Simulation summary

Crystal & Symmetry & Case & expt. & Method & Remark & Electron affinity [eV] \\
\hline
C & - & substitutional lithium dopant in a sheet, doped with 1.39% lithium & - & r2SCAN & doubtful & 3.63 \\
ZrSSe & P3m1 & sheet, 1 layer & - & rev-vdW-DF2 & doubtful & 5.31 \\
zinc-blende GaN & - & (110) facet, 4.8 Å thick & GaN (P63mc): electron affinity = 4.1 eV & PBEsol & - & 4.27 \\
ordered Sc₀.₄In₀.₄Al₀.₂N & No. 44 & (010) facet, 6.8 Å thick & - & PBEsol & - & 3.24 \\
BiSbSe₃ & No. 12 & two-dimensional (2D) nanosheet, 1 monolayer & - & PBE+D3(BJ) & - & 4.81 \\
ordered Ge₀.₈Si₀.₂ & No. 12 & (100) facet, 11.4 Å film with H-terminated surfaces & - & HSEsol & doubtful: the cell's symmetry or starting geometry may have kept it from a lower structure & 3.39 \\
TaYBa₂O₆ & No. 225 & (110) facet, 11.9 Å thick & - & PBEsol & - & 2.74 \\
GaAlO3 & Pmn21 & (100) surface, 7.7 Å film & - & PBEsol & doubtful: the cells may differ in a second way, such as a distortion that only some of them made, so their differences needn't come from the stated change & 4.18 \\
SrCl₂ & - & thin (010)-oriented layer, ~13 Å thick, outermost Cl replaced by Br & - & revPBE+D3(BJ) & - & 2.29 \\
β-Si₃N₄ & No. 176 & (0001) facet, 5.8 Å thick & Si3N4 (amorphous): electron affinity = 2.1 eV & PBEsol+D3(BJ) & - & 3.83 \\
CuPt-ordered GaP₀.₅As₀.₅ & No. 160 & (112̄0) facet, 5.9 Å thick & - & PBEsol & - & 4.98 \\
body-centered tetragonal ZnO & - & (100) facet, 11.1 Å thick & ZnO (P63mc): electron affinity = 4.3 eV (quoted as conduction band energy) & PBEsol & - & 4.77 \\